First-principles data

Q: What does HSE06 hybrid DFT give for Cu2In2SiS6 in Cc?
A: The ΔEf is -0.63 eV/atom.

Q: What does r²SCAN+rVV10 give for Cs4HgBi2 in C2/m?
A: The calculated density is 5.57 g/cm3, the energy relative to the most stable decomposition products is 9 meV atom⁻¹ and the cohesive energy per atom is 1.80 eV/atom.

Q: What does r²SCAN+U give for iron tetrapolyvanadate in C2?
A: The maximum atomic magnetic moment μ_max is 3.87 μB, the magnetisation μ0M is 0.00 T and the FM stabilisation energy against the most favourable competing order is -8.5 meV per magnetic atom.

Q: What does r2SCAN meta-GGA give for RuTa2S4 in Pnnm?
A: The bulk modulus B0 is 148 GPa.